Computed values

1. β-Si3N4 [P6_3/m, hexagonal], Rh substituting for Si (Rh_Si), total magnetic moment 1 μB for q = 0 and 2 μB for q = -1: HSE06 transition level above valence band (0/-1) 2.13 eV, transition level below conduction band (0/-1) 3.63 eV
2. InGaZnO4 [P2/m], Li on Zn's site next to a vacancy of In, with its cations ordered, on the In site with 6 O neighbours at a mean 2.19 Å, net spin 2 μB at charge -2 and 1 μB at charge -3: DD-r²SCAN (remark: one charge is never the lowest (negative U); the pair isn't bound at some charges) transition level above valence band (-2/-3) 2.13 eV, transition level below conduction band (-2/-3) 1.95 eV
3. monoclinic As2Se3, H substituting for Se (H_Se), 4e Wyckoff site, 2 As neighbours, mean distance 2.41 Å: r²SCAN+rVV10 with HSE06 band edges (remark: a charge may not be stable; this method missed its lab check) transition level above valence band (+1/0) 0.85 eV, transition level below conduction band (+1/0) 1.15 eV, transition level above valence band (0/-1) 1.06 eV, transition level below conduction band (0/-1) 0.93 eV
4. w-AlN, Ge-vacancy pair (Ge_Al–V_N), lowest formation energy configuration for each q: HSE06 (remark: its two charges lie on unlike sites or axes; not checked against measurements) transition level above valence band (+1/0) 3.43 eV, pressure coefficient of the transition level's height above the valence band (+1/0) 4 meV/GPa, pressure coefficient of the transition level's depth below the conduction band (+1/0) 39 meV/GPa
5. MgAl2O4 spinel, Fe substituting for Al (Fe_Al): r²SCAN with HSE06 band edges (remark: less sure for a partly filled d or f shell; the host's gap may be too narrow; this method missed its lab check) transition level above valence band (+2/+1) 0.99 eV, transition level below conduction band (+2/+1) 6.19 eV, transition level above valence band (+1/0) 2.17 eV, transition level below conduction band (+1/0) 5.01 eV, transition level above valence band (0/-1) 4.62 eV, transition level below conduction band (0/-1) 2.57 eV
6. BN [F-43m], interstitial O: r²SCAN with HSE06 band edges (remark: a lower state may be missing; the host's gap may be too narrow) transition level above valence band (+1/0) 1.61 eV, transition level below conduction band (+1/0) 4.18 eV
7. excess Al atom in non-crystalline MgSiO3, ground-state site in each structural model, averaged over models: HSE06 on r²SCAN geometries (remark: not checked against measurements; a learned potential made the glass; charge or spin leaves the guest in some cells; an electronic state is unsure) transition level above valence band (+1/0) 5.02 eV
8. A-type La2O3, B substituting for O (B_O), Wyckoff 1a site, coordinated by 6 La and 6 O, mean neighbour distance 2.94 Å: G₀W₀@r²SCAN + r²SCAN relaxation energies (remark: r2SCAN misplaces the host's 4f levels; the host's gap may be too narrow; not converged with the cell's size; not checked against measurements) transition level above valence band (-2/-3) 4.89 eV
9. N_Se point defect in unsupported puckered 2D GeSe: r²SCAN+rVV10 (remark: such values missed their lab check) transition level above valence band (0/-1) 0.42 eV, transition level below conduction band (0/-1) 1.19 eV, transition level relative to the vacuum level (0/-1) -4.57 eV
10. α-Al2O3, vacancy-vacancy pair (V_Al–V_O), lowest formation energy configuration for each q: HSEsol (remark: not checked against measurements) transition level above valence band (0/-1) 1.61 eV, pressure coefficient of the transition level's height above the valence band (0/-1) 2 meV/GPa, pressure coefficient of the transition level's depth below the conduction band (0/-1) 47 meV/GPa
11. Bi atom adsorbed on the surface of a freestanding 1T-SnSe2 monolayer: dielectric-dependent range-separated hybrid r²SCAN (remark: the defect holds the carrier little better than the perfect sheet does; a charge is only barely stable; such values missed their lab check) transition level above valence band (+2/+1) 0.31 eV, transition level below conduction band (+2/+1) 2.05 eV, transition level relative to the vacuum level (+2/+1) -6.73 eV
12. S on Se's site in free-standing monolayer SnSe (puckered): r²SCAN+rVV10 (remark: such values missed their lab check) transition level above valence band (0/-2) 1.68 eV, transition level below conduction band (0/-2) -0.29 eV, transition level relative to the vacuum level (0/-2) -2.98 eV